DFT results

Formula	Symmetry	Method	Result
InAsS	P21/m	r²SCAN+rVV10	closest As–As contact distance 2.51 Å; dNN(In–S) 2.55 Å
CdSnAsP	Cc	r²SCAN+rVV10	dNN(Sn–P) 2.52 Å; dNN(Cd–P) 2.56 Å; dNN(Sn–As) 2.60 Å
bismuth copper sulfide (Bi5CuS8)	C2	DFT-r2SCAN	dNN(Cu–S) 2.33 Å; dNN(Bi–S) 2.58 Å
thallium indium sulfide (TlIn3S5)	C2/m	DFT-r2SCAN	dNN(In–S) 2.48 Å; dNN(Tl–S) 3.15 Å